Simulation summary

formula & symmetry & method & mean atomic volume [A^3/atom] \\
\hline
NbAg$_{7}$ & Im$\bar{3}$m & GFN1-xTB (tight binding) & 18.4 \\